Computed values

the (001) orthorhombic SnCu6Ge surface in No. 25 was studied in DFT-r2SCAN (remark: on the CuGe side of (001), nearest to Cu), where its barrier to splitting adsorbed CO2 in r2SCAN equals 1.28 eV, its barrier to splitting gaseous CO2 in r2SCAN equals 1.161 eV, its energy of CO2's fragments side by side in r2SCAN equals 0.79 eV and its transition-state energy for splitting CO2 in r2SCAN equals 1.16 eV. Within DFT-r2SCAN, the (20-1) monoclinic CuNiCe surface in No. 12 (remark: on (20−1), C next to Ce, Cu and Ni, O to Ce) is found to have a barrier to splitting adsorbed CO2 in r2SCAN of 0.48 eV and a transition-state energy for splitting CO2 in r2SCAN of -2.03 eV. Within DFT-r2SCAN, the (111) cubic Sn23Fe6 surface in No. 225 (remark: on (111), C next to Fe, O to Sn) is found to have a barrier to splitting adsorbed CO2 in r2SCAN of 1.38 eV, a barrier to splitting gaseous CO2 in r2SCAN of 1.296 eV, an energy of CO2's fragments side by side in r2SCAN of -0.17 eV and a transition-state energy for splitting CO2 in r2SCAN of 1.30 eV. the (112) monoclinic Sn5Cu6 surface was studied in DFT-r2SCAN (remark: on (112), C next to Cu, O to Cu and Sn), where its barrier to splitting adsorbed CO2 in r2SCAN equals 1.37 eV, its barrier to splitting gaseous CO2 in r2SCAN equals 1.281 eV, its energy of CO2's fragments side by side in r2SCAN equals 1.08 eV and its transition-state energy for splitting CO2 in r2SCAN equals 1.28 eV. Within DFT-r2SCAN, the (100) cubic SnNi4Zr surface in No. 216 (remark: on (100), C next to Ni and Zr, O to Zr) is found to have a barrier to splitting adsorbed CO2 in r2SCAN of 0.79 eV and a transition-state energy for splitting CO2 in r2SCAN of -0.71 eV. the (100) cubic Ni21Ca2B6 surface in No. 225 was studied in DFT-r2SCAN (remark: on (100), C next to Ni, O to Ca and Ni), where its barrier to splitting adsorbed CO2 in r2SCAN equals 0.30 eV and its transition-state energy for splitting CO2 in r2SCAN equals -1.60 eV. Within DFT-r2SCAN, the (010) orthorhombic La5Sb4Te surface in No. 71 (remark: on (010), next to La) is found to have a barrier to splitting adsorbed CO2 in r2SCAN of 1.28 eV, a barrier to splitting gaseous CO2 in r2SCAN of 0.137 eV, an energy of CO2's fragments side by side in r2SCAN of -0.50 eV and a transition-state energy for splitting CO2 in r2SCAN of 0.14 eV. The (112) surface of TiCoGa5 in P4/mmm was studied in DFT-r2SCAN (remark: on (112), C next to Co, O to Co and Ga), where its barrier to splitting adsorbed CO2 in r2SCAN equals 0.45 eV and its energy of CO2's fragments side by side in r2SCAN equals -0.55 eV. the (001) tetragonal Sn2Cu2La surface in No. 129 was studied in DFT-r2SCAN (remark: on the La side of (001), next to La), where its barrier to splitting adsorbed CO2 in r2SCAN equals 0.75 eV and its energy of CO2's fragments side by side in r2SCAN equals -1.06 eV.